{"formula": "orthorhombic intermetallic Ca6AuBi5", "sg": "Cmmm, no. 65", "xc": "r2SCAN+rVV10", "DOS(EF) [per eV per atom]": 0.42}
{"formula": "monoclinic Ba2Sb2Se5", "sg": "P21, no. 4", "xc": "r2SCAN+rVV10", "average Ba Bader charge [e]": 1.49, "average Sb Bader charge [e]": 0.86, "average Se Bader charge [e]": -0.94}